Computed values

According to transition-state theory on rev-vdW-DF2//r2SCAN+rVV10, the reaction CF3COOH → C2OF3* + O* + H* (in which further bonds part too) on clean W(110) (lateral cell area 1.13 nm², under 10 Pa of gas) (remark: this method missed its lab check on sticking probabilities; other bonds change too) has a log10 of the reverse rate constant in s⁻¹ (250 °C) of -18.2.
According to transition-state theory on rev-vdW-DF2//r2SCAN+rVV10, the reaction MoCl5 → MoCl4* + Cl* at a full inhibitor layer of acetylacetone (enol) (bound by Hacac → C5H7O2* + ½ H2; 3.4 per nm²) on clean (100)-oriented TiN surface (lateral cell area 1.78 nm², under 10 Pa of gas) (remark: not checked against measurements; a product has no bond to the surface, and might desorb; each molecule is taken to wait as the bound ion; with estimated vibrations) has a log10 of the reverse rate constant in s⁻¹ (400 °C) of 4.8.
According to transition-state theory on rev-vdW-DF2//r2SCAN+rVV10, the reaction C5H7O2* + H2O → Hacac + OH* at a full inhibitor layer of acetylacetone (enol) (bound by Hacac → C5H7O2* + ½ H2; 3.3 per nm²) on clean Mo(110) (lateral cell area 1.54 nm², under 10 Pa of gas) (remark: r2SCAN+rVV10 missed its lab check on layers' densities and losses; a higher saddle may lie on the way; the reference surface relaxed to a lower form; with estimated vibrations) has a log10 of the reverse rate constant in s⁻¹ (250 °C) of 11.0 and a log10 of the reaction probability per collision (250 °C) of -11.9.
At the transition-state theory on optB88-vdW//r2SCAN+rVV10 level, the reaction Ru(EtCp)2 → Ru(EtCp)* + EtCp* (Ru(EtCp)2 = bis(ethylcyclopentadienyl)ruthenium) on Al2O3 (amorphous, bare surface) (lateral cell area 1.11 nm², under 10 Pa of gas) (remark: r2SCAN+rVV10 missed its lab check on sticking probabilities; one patch of a glass that a learned potential made; the saddle covers only part of the step) shows a log10 of the reverse rate constant in s⁻¹ (250 °C) of 8.7.
At the transition-state theory on rev-vdW-DF2//r2SCAN+rVV10 level, the reaction [C4H9O3P]H* + RuO4 → [C4H9O3P]RuO3(OH)* at a full inhibitor layer of butylphosphonic acid (bound by BuPO3H2 → PC4H10O3* + ½ H2; 5.4 per nm²), less one molecule per cell, on clean Cu(111) (lateral cell area 1.48 nm², under 10 Pa of gas) (remark: not checked against measurements; from a constrained structure, not a true saddle; its electronic state is in doubt; the rate leaves out the wait in a deeper state, so may be far too fast; the reference layer relaxed to a lower form; the top may be a constrained point on the way into the layer; with estimated vibrations) shows a log10 of the reverse rate constant in s⁻¹ (250 °C) of 0.1 and a log10 of the reaction probability per collision (250 °C) of -7.3.
According to transition-state theory on optB88-vdW//r2SCAN+rVV10, the reaction MoCl5 → MoCl4* + Cl* at a full inhibitor layer of acetic acid (bound by AcOH + OH* → C2H3O2* + H2O; 5.7 per nm²), less one molecule per cell, on wz-CoO(0001) with 5.7 bridging OH nm⁻², as a model of the native oxide on cobalt (lateral cell area 1.40 nm², under 10 Pa of gas) (remark: not checked against measurements; from a constrained structure, not a true saddle; in the adsorbed product the ligand only bridges to the surface; its electronic state is in doubt; other bonds change too; the rate leaves out the wait in a deeper state, so may be far too fast; the top may be a constrained point on the way into the layer; this method nearly closes the oxide's gap; with estimated vibrations) has a log10 of the reverse rate constant in s⁻¹ (400 °C) of -2.2.
According to transition-state theory on optB88-vdW//r2SCAN+rVV10, the reaction MoCl4* + H2 → MoHCl3* + HCl on amorphous Si3N4 surface with 4.3 NH2 and 4.3 NH groups per nm² after MoCl5 reacts with N-H* to form N-MoCl4* and release HCl (lateral cell area 1.16 nm², under 10 Pa of gas) (remark: not checked against measurements; its edge-sharing tetrahedra may be unusually reactive; one patch of a glass that a learned potential made; the adsorbed by-product has given its proton to another atom; the precursor's own reaction is doubtful; the slab has a lower form) has a log10 of the reverse rate constant in s⁻¹ (250 °C) of 10.8.
At the transition-state theory on rev-vdW-DF2//r2SCAN+rVV10 level, the reaction O-H* + Hf(NMe2)4 → O-Hf(NMe2)3* + HNMe2 (Hf(NMe2)4 = tetrakis(dimethylamido)hafnium) at a full inhibitor layer of (dimethylamino)trimethylsilane (bound by SiMe3(NMe2) + H* → SiC3H9* + C2H7N; 2.5 per nm²) on a-HfO2 slab with 6.7 surface OH per nm² (lateral cell area 1.19 nm², under 10 Pa of gas) (remark: not checked against measurements; a surface atom is drawn up, over an unknown barrier; one patch of a glass that a learned potential made; the top may be a constrained point on the way into the layer; with estimated vibrations) shows a log10 of the reverse rate constant in s⁻¹ (250 °C) of 6.0.
At the transition-state theory on r2SCAN+rVV10 level, the reaction RuO4 → RuO3* + O* at a full inhibitor layer of acetylacetone (enol) (bound by Hacac → C5H7O2* + ½ H2; 2.5 per nm²), less one molecule per cell, on clean Ru(0001) (lateral cell area 1.57 nm², under 10 Pa of gas) (remark: not checked against measurements; other bonds change too; with estimated vibrations) shows a log10 of the reverse rate constant in s⁻¹ (250 °C) of 2.4.
According to transition-state theory on rev-vdW-DF2//r2SCAN+rVV10, the reaction [C6H6N]* + MoCl5 → Cl* + [C6H6N]MoCl4 at a full inhibitor layer of aniline (bound by aniline + OH* → C6H6N* + H2O; 4.2 per nm²) on Cu2O(100) with 5.6 bridging OH per nm² (a model of copper's native oxide) (1.43 nm² cell, gas at 10 Pa) (remark: not checked against measurements; a surface atom is drawn up, over an unknown barrier; from a constrained structure, not a true saddle; in the adsorbed product the ligand only bridges to the surface; its electronic state is in doubt; other bonds change too; with estimated vibrations) has a log10 of the reverse rate constant in s⁻¹ (400 °C) of 6.4.
At the transition-state theory on optB88-vdW//r2SCAN+rVV10 level, the reaction [C4H9O3P]H* + Hf(NMe2)4 → [C4H9O3P]Hf(NMe2)3* + HNMe2 (Hf(NMe2)4 = tetrakis(dimethylamido)hafnium) at a full inhibitor layer of butylphosphonic acid (bound by BuPO3H2 → PC4H10O3* + H*; 3.8 per nm²), less one molecule per cell, on clean C54-TiSi2(001) (lateral cell area 1.57 nm², under 10 Pa of gas) (remark: not checked against measurements; a chelated product may be lower; from a constrained structure, not a true saddle; the slab has a lower form; the true top may be higher; with estimated vibrations) shows a log10 of the reverse rate constant in s⁻¹ (250 °C) of -0.7.
According to transition-state theory on rev-vdW-DF2//r2SCAN+rVV10, the reaction [C2H3O2]* + MoCl5 → Cl* + [C2H3O2]MoCl4* at a full inhibitor layer of acetic acid (bound by AcOH → C2H3O2* + ½ H2; 7.2 per nm²) on clean Pt(111) (lateral cell area 1.67 nm², under 10 Pa of gas) (remark: not checked against measurements; a product has no bond to the surface, and might desorb; an unconfirmed saddle; each molecule is taken to wait as the bound ion; with estimated vibrations) has a log10 of the reverse rate constant in s⁻¹ (400 °C) of -8.7.
According to transition-state theory on r2SCAN+rVV10, the reaction Ru(EtCp)2 → C14H17Ru* + H* (by C-H scission; Ru(EtCp)2 = bis(ethylcyclopentadienyl)ruthenium) at a full inhibitor layer of aniline (bound by aniline → C6H6N* + ½ H2; 3.4 per nm²), less one molecule per cell, on bare WC(0001), ending in W (lateral cell area 0.88 nm², under 10 Pa of gas) (remark: not checked against measurements; with estimated vibrations) has a log10 of the reverse rate constant in s⁻¹ (250 °C) of 4.1 and a log10 of the reaction probability per collision (250 °C) of 0.0.
According to transition-state theory on rev-vdW-DF2//r2SCAN+rVV10, the reaction [C6H6N]* + MoO2Cl2 → Cl* + [C6H6N]MoO2Cl at a full inhibitor layer of aniline (bound by aniline + OH* → C6H6N* + H2O; 4.3 per nm²), less one molecule per cell, on amorphous InGaZnO4 with 6.9 OH per nm² (1.16 nm² cell, gas at 10 Pa) (remark: not checked against measurements; an unconfirmed saddle; in the adsorbed product the ligand only bridges to the surface; one patch of a glass that a learned potential made; the slab has a lower form; with estimated vibrations) has a log10 of the reverse rate constant in s⁻¹ (400 °C) of 10.9.
According to transition-state theory on HSE06-D3(BJ)//r2SCAN+rVV10, the reaction O-H* + MoOCl4 → O-MoOCl3* + HCl on a-Ta2O5 slab with 4.7 surface OH per nm² (lateral cell area 1.27 nm², under 10 Pa of gas) (remark: r2SCAN+rVV10 missed its lab check on sticking probabilities; a lower path may exist; a proton moves first, over the path's highest saddle; one patch of a glass that a learned potential made; other bonds change too; the slab has a lower form) has a log10 of the reverse rate constant in s⁻¹ (250 °C) of 5.9 and a log10 of the reaction probability per collision (250 °C) of 0.0.
At the transition-state theory on optB88-vdW//r2SCAN+rVV10 level, the reaction Si-H* + MoOCl4 → Si-Cl* + MoHOCl3 on (0001)-oriented 4H-SiC whose topmost Si atoms each carry one chemisorbed H (lateral cell area 0.98 nm², under 10 Pa of gas) (remark: r2SCAN+rVV10 missed its lab check on sticking probabilities; on the hexagonally stacked one of this polytype's two terraces; with estimated vibrations) shows a log10 of the reverse rate constant in s⁻¹ (250 °C) of -7.2 and a log10 of the reaction probability per collision (250 °C) of -17.6.